{"compound": "GeSSe", "space_group": "P3m1", "system": "2D form, 1-layer slab", "method": "LDA", "remark": "doubtful", "E_vac − EF [eV]": 5.68}
{"compound": "orthorhombic PdGe(001)", "system": "9.5 Å slab", "method": "LDA", "E_vac − EF [eV]": 4.85}
{"compound": "ordered Hf0.5Zr0.5O2", "system": "(010)-cut slab, with a thickness of about 10 Å, orientation given in the ordered crystal's own axes", "method": "PBEsol", "ionization potential (IP) [eV]": 7.10}
{"compound": "Zr3Se2S4", "space_group": "P-1", "system": "2D form, 2-layer", "method": "r²SCAN+D3(BJ)", "electron affinity [eV]": 5.27}
{"compound": "ScMg2(10-10)", "space_group": "P6_3/mmc", "system": "5.5 Å slab", "method": "r2SCAN", "N(E) within ~0.2 eV of EF [states/eV per atom]": 1.272}
{"compound": "SnSb2Te4", "space_group": "R-3m", "system": "2D form, 2-layer", "method": "rVV10", "ionization potential (IP) [eV]": 4.79}
{"compound": "Cd3Mg3S3Te2Se", "space_group": "P31m", "method": "LDA", "directionally averaged hole effective mass (harmonic mean) [mₑ]": 0.428, "ω_max(Γ) of the simulation cell [1/cm]": 353.5}
{"compound": "ordered InSe0.5S0.5", "space_group": "R3m", "system": "2D form, 2-layer", "method": "LDA", "remark": "doubtful", "ionization potential (IP) [eV]": 6.22}
{"compound": "NaSbSSe(11-20)", "space_group": "R3m", "system": "10.2 Å slab", "method": "PBE", "ionization potential (IP) [eV]": 4.70}
{"compound": "ordered Hf0.5Zr0.5(11-20)", "space_group": "P-6m2", "system": "7.9 Å slab", "method": "r2SCAN", "specific surface energy [J/m²]": 1.87}
{"compound": "V2Mn2O7", "space_group": "C2/m", "method": "PBEsol", "remark": "doubtful: it includes the strain energy of another functional's geometry", "E_f [eV per atom]": -2.11}
{"compound": "In4BaSi3", "space_group": "P4/mmm", "system": "neutral In(Si) defect (8-fold site), 32 atoms per supercell", "method": "PBE", "N(E) within ~0.4 eV of EF [states/eV per atom]": 0.473}
{"compound": "ZnGeN2(010)", "space_group": "P2_1/c", "system": "6.4 Å slab", "method": "LDA", "ionization potential (IP) [eV]": 6.12}
{"compound": "GaIn3SbP3", "space_group": "Amm2", "method": "PBEsol", "volume [Å3/atom]": 26.1}
{"compound": "CuCoBa2O6", "space_group": "P-3m1", "method": "LDA", "maximum site-projected spin moment [μB]": 0.645}
{"compound": "TaNb2C3", "space_group": "I4/mmm", "system": "(001) surface, 20.2 Å film", "method": "PBE", "average nearest-neighbor distance [angstrom]": 2.197, "z_max − z_min of the slab's atomic positions [angstrom]": 17.99, "minimum nearest-neighbour distance [angstrom]": 2.085}